DFT results

(001)-oriented polar orthorhombic ZrO₂ (space group Pca2_1) between short-circuited (110)-oriented molybdenum electrodes, 8 cation planes thick, bcc Mo strained to fit the film, abrupt single-domain model, polarization counted from cubic fluorite, with 1/2 O removed for each outermost cation at its top interface, polarized toward the top interface
functional: PBEsol with a finer k-mesh on r²SCAN+rVV10 geometries
remark: not checked against measurements; includes any change in the interface's reconstruction
relative formation energy ΔEf (stoichiometric interface as zero, O₂ reservoir at 0 K, uncorrected): 4.36 eV per O removed

c-diindium trioxide, Mo–O defect pair (Mo_In–Oᵢ), most stable geometry for each charge state
functional: r²SCAN
remark: not checked against measurements
P_min (q = +1, EF at VBM), lowest principal value of the elastic dipole tensor Pij (P > 0 for expansion): -1.8 eV
intermediate principal value of the elastic dipole tensor (positive = expansive) for charge state +1, Fermi level at the VBM: 3.2 eV
largest principal value of the elastic dipole tensor in charge state +1 with the Fermi level at the VBM (positive for lattice expansion): 5.1 eV

Ni(Me-amd)2 adsorbed on Al/Ni-terminated NiAl(110) precovered with 12.2 Al per nm², 1.64 nm² cell, Me-amd: N,N'-dimethylacetamidinate
functional: rev-vdW-DF2
remark: the surface itself rearranges; an adsorbed state may be short-lived
minimum adsorbate–surface Ni–Al distance: 2.31 Å
minimum adsorbate–surface N–Al distance: 1.92 Å
longest C–N bond in the adsorbed species: 1.49 Å
longest carbon-carbon bond length in the adsorbate: 1.51 Å
longest Ni–N bond in the adsorbed species: 2.01 Å

monoclinic HfO2 (P21/c), C on O's site next to Lu on Hf's site, charge 0, spin 1/2, on the O site with 3 Hf at a mean 2.08 Å, about C1 symmetry, nucleus: C with 1 O at 1.47 Å and 2 Hf at 2.14 to 2.22 Å, part of the defect and with the most spin
functional: r²SCAN on HSE06 geometries
remark: in a test radical the isotropic part was over 25% off the all-electron value
¹³C Fermi contact term a: 153 MHz
anisotropic ¹³C HFC A_aniso (A∥ = A_iso + 2A_aniso): 66.6 MHz

cadmium interstitial in amorphous Si₃N₄, in the 0 charge state, mean over the most stable site of each cell
functional: PBEsol on r²SCAN geometries
remark: not checked against measurements; a learned potential made the glass; the guest binds to a flaw of the glass in some cells
solution energy with respect to elemental bulk Cd: 1.18 eV
solution energy relative to an isolated Cd atom: -0.02 eV

non-crystalline In-Ga oxide of metal composition In:Ga = 3:1, O atom (of a hydroxyl; neighbours In at 2.18 Å (which has 6 O), In at 2.20 Å (5 O), In at 2.33 Å (6 O); H at 0.971 Å; 0.97 Å from the defect) at interstitial H (charge +1; as a hydroxyl; nearest metals In at 2.7 Å, In at 2.7 Å, In at 2.8 Å, Ga at 3.1 Å and In at 3.5 Å), 1 eV broadening, energies calibrated against the measured ZnO peak
functional: LAK with a full core hole on r²SCAN geometries
remark: not checked against measurements; a learned potential made the glass
O K-edge XAS peak cross-section (1st of 3 peaks): 1.64 Mb
O K-edge XAS peak cross-section (peak 2 of 3): 0.67 Mb
O K-edge XANES peak cross-section (peak 3 of 3): 0.64 Mb

the aqueous cleavage of the Si-O bond of Si(CH3)F2-OSiH3 (a cluster model of a low-k organosilicate) by HF with H3O⁺, 3 further explicit waters, etchant at 1 mol/L, its parts already together, associative path
functional: ωB97M-V/C-PCM//B3LYP-D4
remark: this method missed its lab check
free energy of the product complex with respect to the isolated reactants at 25 °C: 30.9 kJ mol⁻¹

gas-phase silylation Ni(CH2CHCH2)Cp + Si2Cl6 → Ni(SiCl3)Cp + SiCl3CH2CHCH2
functional: ωB97M-V//ωB97X-D3(BJ)
remark: not checked against measurements; a far lower saddle may exist
298 K activation enthalpy for the triplet channel measured from the separated-reactant asymptote: 79.1 kJ mol⁻¹

diamond-cubic Ge (Fd-3m), N on Ge's site next to interstitial O, at the measured lattice, charge -1, C1 symmetry, local vibrational mode: the 3rd highest of 4
functional: r²SCAN
ν_harm: 581 cm-1
harmonic vibrational frequency (64-site supercell, single k-point): 582 cm-1
harmonic LVM frequency (defect nitrogen as ¹⁵N instead of ¹⁴N): 564 cm-1

a-InGaZnO (In:Ga:Zn = 5:1:6), Zn atom (with a share of the trapped electrons; neighbours O at 1.93, 2.01 and 2.09 Å; nearest metal In at 2.62 Å; 4.12 Å from the defect) at interstitial H (charge -1; as a hydroxyl; nearest metals Ga at 2.4 Å, In at 2.5 Å, Ga at 2.5 Å, Zn at 2.6 Å and Zn at 2.6 Å)
functional: r²SCAN
remark: a learned potential made the glass; it may ionize in a larger cell; metals trap two of the electrons, and in HSE06 such forms are almost never as stable as charge +1; includes a lasting rearrangement of the glass
increase in s-electron count within the atomic sphere relative to the same atom without the defect: 0.10

reaction Hf(MeCp)2(NH3)* → Hf(MeCp)(NH3)* + (MeCp)* on Hf/N-terminated HfN(100)
functional: rev-vdW-DF2
remark: this method missed its lab check
intrinsic activation energy of the surface step, from the adsorbed reactant: 0.60 eV

c-BN:Ge (F-43m) with Ge_B on 6.25% of B sites, 5.3×10²¹ cm⁻³, without spin-orbit coupling, periodic arrangement of neutral dopant atoms, undoped bulk r2SCAN cell dimensions
functional: r²SCAN
remark: not checked against measurements
free-electron count per dopant: 1

Si diffusion along the Σ19 (116)[1-10] symmetric tilt grain boundary in bcc Mo
functional: PBEsol
remark: the same calculation in r2SCAN missed its lab check; may depend on the cell's width
Si–V pair migration energy along [331̄] (Mo sites): 3.06 eV
Si interstitial/interstitialcy migration energy, [331̄] direction: 3.56 eV

unterminated 4H-SiC(112̄0) surface, C atom (in C2H6ClSi; bonded to 3 H and Si; one of 2 alike) of reacted SiMe3Cl (split into C2H6ClSi (on C and Si) and CH3 (on Si)), adsorbate coverage of 0.93 per nm²
functional: r²SCAN ΔSCF on r²SCAN+rVV10 geometries
remark: not checked against measurements; other products may be lower
C 1s core-electron binding energy shift (ΔCEBE) from the C site with 3 H and one Si as bonded neighbours in an isolated SiMe3Cl molecule: -0.19 eV
initial-state contribution to the C 1s core-level binding-energy shift relative to C bonded to 3 H and Si in gaseous SiMe3Cl: 1.27 eV
ΔBE_FS(C 1s) vs. C bonded to 3 H and Si in gas-phase (CH3)3SiCl: -1.46 eV

vitreous Zr₂Al₂O₇, reaction Al-O + H2 → Al-H + H-O of one molecule with one Al-O bond, Al–O scission at a site chosen as representative, 2.08 Å bond, target Al bound to 5 O, leaving-group O shared by 2 Al and 2 Zr at 91°, 94° and 109° to the cleaved bond
functional: rev-vdW-DF2 on r²SCAN+rVV10 geometries
remark: the same calculation in r2SCAN+rVV10 missed its lab check on reaction energies; a learned potential made the glass; other bonds change too; the search is unsure in glasses with a metal
product-state energy with the free molecule plus empty glass as the zero of energy (negative = more stable): 1.42 eV

CuAl2 (I4/mcm), Mn-H pair (Mn on Cu's site and interstitial H), θ phase structure, 96-site supercell, 3.39 Å apart, sharing 1 host neighbour, H beside 2 Al
functional: r²SCAN
relaxation volume difference ΔΩ_rel (pair minus sum of isolated defects): -0.3 Å3
maximum host-atom displacement: 0.30 Å
q_Bader(Mn): -1.91 e
shortest Mn-Cu interatomic distance: 2.41 Å
offset Δr(Mn) from the lattice site: 0.03 Å
q_Bader(H): -0.90 e

non-crystalline Ga-Zn oxide of metal composition Ga:Zn = 1:5, Zn atom (bonded to 4 O; 3.79 Å from the defect) at an O vacancy (charge +2; the missing O was bonded to 4 Zn; nearest metals Zn at 2.1 Å, Zn at 2.4 Å, Zn at 2.5 Å, Zn at 2.5 Å and Zn at 3.0 Å)
functional: LAK on r²SCAN geometries
remark: such values missed their lab check; a learned potential made the glass
⁶⁷Zn quadrupole coupling constant (C_Q): -30.4 MHz

Be-doped rock-salt SrO (4 Be replacing Sr in 16 formula units), single SQS, zero stress, space group P1, pseudocubic axes with a ≤ b ≤ c
functional: r²SCAN+rVV10
remark: not checked against measurements; includes local shifts around the defects
average polar displacement of Sr along a: 0.029 Å
polar displacement parallel to b averaged over strontium sites: 0.080 Å
mean polar off-centring of strontium along the c axis: 0.044 Å
ionic polarization P_ion (nominal charges): 15.1 μC/cm2

rearranged form of fluorinated α-Al2O3(1-102), with terminal F and bridging F, after replacing 4.9 O per nm² by 2 F each, 1.22 nm² slab cell
functional: rev-vdW-DF2//r²SCAN+rVV10
remark: a rebuilt layer, which a real surface needn't reach
vacuum-level shift ΔE_vac from the unmodified surface, with the slab-interior potential as reference: 0.92 eV

polar Pca2₁ HfO₂ with cation-site fractions of 6.25% Ba and 6.25% W, fully relaxed, one Hf₂₈Ba₂W₂O₆₄ special quasirandom structure (SQS), single-domain, x_1 along the long axis and x_3 along P, with P referenced to fluorite
functional: r²SCAN
remark: not checked against measurements; uncertain, as one strain is very soft
piezoelectric modulus d33: -3.1 pm/V
piezoelectric modulus d31: -16.2 pm/V
piezoelectric modulus d32: -0.6 pm/V
piezoelectric modulus d15: -9.6 pm/V
piezoelectric modulus d24: 7.8 pm/V

(La, Al) co-substituted perovskite BaTiO₃ (4 La on Ba sites and 4 Al on Ti sites per 8 formula units), one SQS realization, σ = 0, space group Cc
functional: PBEsol
remark: not checked against measurements
minimum Γ-point optical phonon wavenumber (40-atom cell, without LO/TO splitting): 42 cm-1
frequency of the highest zone-center optical mode (40 atoms per cell, no LO/TO splitting): 804 cm-1

vitreous InGaZnO₄, reaction Ga-O + NH3 → Ga-NH2 + H-O of one molecule with one Ga-O bond, one scissile bond (2 Å, chosen for a low TS), attacked Ga center bound to 5 O, leaving-group O to 2 Ga and 2 In at 93°, 100° and 121° to the scissile bond
functional: r²SCAN+rVV10
remark: a learned potential made the glass; other bonds change too
ZPE correction to the energy of the unreacted molecule next to the bond (relative to the free gas and bare glass): 0.14 eV

adsorbate-free Al (111) facet, Cl atom (bonded to Mo) of intact adsorbed MoCl5, adsorbate coverage of 0.91 per nm²
functional: PBEsol ΔSCF on r²SCAN+rVV10 geometries
remark: not checked against measurements; may be in another magnetic state; a charge-transfer final state, so the main line may lie higher
Cl 2p3/2 binding energy shift relative to Cl bonded to H in gas-phase HCl (work function of the adsorbate-free surface added): -6.38 eV

a P vacancy near the interface of pseudomorphic In0.5Ga0.5As on InP(001), 8.2 Å into the InP from interface 1, at a site bonded to 4 In
functional: HSE06
remark: one site in one model
M_tot (spin) for charge state 0: 1 μB
smallest In-In interatomic distance across the vacant site (charge state 0): 3.30 Å
largest local magnetic moment by Hirshfeld analysis, on In, charge state 0: 0.24 μB